Calculated properties

Compound & Space group & Functional & Result & expt. \\
\hline
AuGaO$_2$ & R$\bar{3}$m, #166 & HSE06 & computed smallest valence-to-conduction band separation at the same k-point 2.98 eV; computed energy gap including spin-orbit interaction 0.95 eV & - \\
Tl$_3$NbS$_4$ & I$\bar{4}$3m, #217 & HSE06 & computed smallest valence-to-conduction band separation at the same k-point 3.13 eV & band gap = 2.58 eV \\